Computed values

Within PBEsol on r²SCAN geometries, Ga on Cu's site at the top of the slip by 1/6[11-2] on (111) in Cu (Fm-3m) (remark: not checked against measurements) is found to have a segregation energy (on the site nearest the fault plane, negative if bound) of -0.058 eV. Within rev-vdW-DF2, O in place of one Ni atom 0.3 Å below the Ni/Si-terminated NiSi(111) surface (axes b < a < c, O relaxes off the site) (remark: this method missed its lab check on pure metals; reference state: a whole plane shifted sideways, so it may depend on the slab's size) is found to have a segregation energy (from the like site 4.0 Å deep, negative if this site is favored) of -1.66 eV. Interstitial Na at the I2 stacking fault on (0001) in AlN (P63mc) (charge +1) was studied in r²SCAN (remark: not checked against measurements), where its segregation energy (on the lowest site in the fault, negative if bound, from the side of the polar fault on which the guest's energy is lower) equals 1.338 eV and its segregation energy (on the lowest site near the fault, negative if bound, from the side of the polar fault on which the guest's energy is lower) equals 0.006 eV. Within r²SCAN, Ca_Ru at the (10-11) CTB in hexagonal Ru (No. 194) (remark: not checked against measurements) is found to have a segregation energy (on the tighter site in the fault plane, negative if bound) of 0.193 eV and a segregation energy (on the lowest site near the fault, negative if bound) of -0.612 eV. Rh-site Mn at the energy barrier top for 1/6[11-2] shear on (111) in cubic Rh (No. 225) was studied in PBEsol on r²SCAN geometries (remark: not checked against measurements; this method finds another magnetic state), where its segregation energy (on the site nearest the fault plane, negative if bound) equals -0.021 eV. Sc on Si's site at the coherent twin boundary on (111) in SiC (F-43m) (a rotation twin, charge -1) was studied in PBEsol on r²SCAN geometries (remark: not checked against measurements), where its segregation energy (on the site nearest the fault plane, negative if bound, from the side of the polar fault on which the guest's energy is lower) equals 0.046 eV and its segregation energy (on the lowest site near the fault, negative if bound, from the side of the polar fault on which the guest's energy is lower) equals -0.098 eV. Within r²SCAN (VASP), Se on Si's site at the extrinsic stacking fault on (111) in Si (Fd-3m) (charge 0) (remark: not checked against measurements) is found to have a segregation energy (on the site nearest the fault plane, negative if bound) of -0.078 eV, a segregation energy (on the lowest site near the fault, negative if bound) of -0.109 eV and a change in the fault energy per 1% of sites (estimated for a dilute random solution) of -1.2 mJ/m². C interstitial at the (111) CTB in cubic Pt (No. 225) was studied in RPBE on r²SCAN geometries (remark: not checked against measurements), where its segregation energy (on the lowest site in the fault, negative if bound) equals -0.149 eV. Ge on Ga's site at the antiphase boundary on (110) in GaAs (F-43m) (after sliding sideways from the ideal structure, charge +1) was studied in HSE06 on r²SCAN geometries (VASP) (remark: not checked against measurements), where its segregation energy (on the site nearest the fault plane, negative if bound) equals -0.375 eV. Sn_Al at the (111) CTB in cubic Al (No. 225) was studied in RPBE on rescaled r²SCAN geometries (VASP) (remark: not checked against measurements), where its segregation energy (on the site nearest the fault plane, negative if bound) equals -0.080 eV. Nb in place of one Ti atom 1.0 Å below the Si-terminated C54-TiSi2(111) surface (axes a < b < c) was studied in RPBE on rescaled rev-vdW-DF2 geometries (remark: the same calculation in rev-vdW-DF2 missed its lab check on pure metals; the clean surface is partly reconstructed; reference state: run without spin, though it may be magnetic), where its segregation energy (from the like site 4.7 Å deep, negative if this site is favored) equals 0.15 eV. Hydrogen interstitial at an intrinsic-type stacking fault with (111) fault plane in cubic GaSb (No. 216) (in the q = +1 charge state) was studied in HSE06 on r²SCAN geometries (remark: not checked against measurements), where its segregation energy (on the lowest site in the fault, negative if bound, from the side of the polar fault on which the guest's energy is lower) equals -0.035 eV. F_Se at the (111) intrinsic stacking fault in cubic ZnSe (No. 216) (in the q = +1 charge state) was studied in r²SCAN (remark: not checked against measurements), where its segregation energy (on the site nearest the fault plane, negative if bound, from the side of the polar fault on which the guest's energy is lower) equals -0.015 eV and its segregation energy (on the lowest site near the fault, negative if bound, from the side of the polar fault on which the guest's energy is lower) equals -0.023 eV. Within BEEF-vdW on rescaled rev-vdW-DF2 geometries, Hf in place of one Co atom 0.1 Å below the Co/Si-terminated CoSi(100) surface (remark: the same calculation in rev-vdW-DF2 missed its lab check on pure metals) is found to have a segregation energy (from the like site 4.3 Å deep, negative if this site is favored) of -1.92 eV. Within PBEsol on r²SCAN geometries, copper interstitial at an intrinsic-type stacking fault with (111) fault plane in cubic BN (No. 216) (in the q = +1 charge state) (remark: not checked against measurements) is found to have a segregation energy (on the lowest site in the fault, negative if bound, from the side of the polar fault on which the guest's energy is lower) of -0.742 eV. Within r²SCAN, Sb_N at the (111) intrinsic stacking fault in cubic GaN (No. 216) (in the q = 0 charge state) (remark: not checked against measurements) is found to have a segregation energy (on the site nearest the fault plane, negative if bound) of 0.128 eV, a segregation energy (on the lowest site near the fault, negative if bound) of -0.025 eV and a change in the fault energy per 1% of sites (estimated for a dilute random solution) of 2.9 mJ/m². Interstitial H at the prismatic stacking fault on (11-20) in ZnO (P63mc) (with a shift of 1/2[1-101], charge +1) was studied in HSE06 on r²SCAN geometries (remark: not checked against measurements), where its segregation energy (on the lowest site in the fault, negative if bound) equals -0.679 eV. Within r²SCAN (VASP), Zn_Ag at the (111) intrinsic stacking fault in cubic Ag (No. 225) (remark: not checked against measurements) is found to have a segregation energy (on the site nearest the fault plane, negative if bound) of -0.006 eV. Ni on Ta's site at the top of the slip by 1/2[1-11] on (110) in Ta (Im-3m) was studied in r²SCAN (remark: not checked against measurements), where its segregation energy (on the site nearest the fault plane, negative if bound) equals -0.106 eV and its change in the fault energy per 1% of sites (estimated for a dilute random solution) equals -0.8 mJ/m². Au-site Mn at the energy barrier top for 1/6[11-2] shear on (111) in cubic Au (No. 225) was studied in r²SCAN (remark: not checked against measurements), where its segregation energy (on the site nearest the fault plane, negative if bound) equals 0.049 eV, its segregation energy (on the lowest site near the fault, negative if bound) equals -0.003 eV and its change in the fault energy per 1% of sites (estimated for a dilute random solution) equals 1.2 mJ/m². Within RPBE on r²SCAN geometries, W-site Al at the energy barrier top for 1/2[11-1] shear on (112) in cubic W (No. 229) (remark: not checked against measurements) is found to have a segregation energy (on the site nearest the fault plane, negative if bound) of -0.604 eV. Within PBEsol on r²SCAN geometries, the Al vacancy at the antiphase boundary on (110) in IrAl (Pm-3m) (with a shift of 1/2[1-11], after sliding sideways from the ideal structure) (remark: not checked against measurements; the reference site may not be converged) is found to have a segregation energy (on the site nearest the fault plane, negative if bound) of 1.658 eV and a segregation energy (on the lowest site near the fault, negative if bound) of 0.644 eV. Within PBEsol on rescaled r²SCAN geometries (VASP), Ge_B at the (111) CTB in cubic BAs (No. 216) (rotational twin, charge state +1) (remark: not checked against measurements; uncertain by about 0.005 eV from the potential step across the fault) is found to have a segregation energy (on the site nearest the fault plane, negative if bound, from the side of the polar fault on which the guest's energy is lower) of -0.083 eV. Within r²SCAN (VASP), As_Ge at the (111) intrinsic stacking fault in cubic Ge (No. 227) (q = 0, including its carrier, as in heavily doped material) (remark: not checked against measurements) is found to have a segregation energy (on the site nearest the fault plane, negative if bound) of -0.052 eV.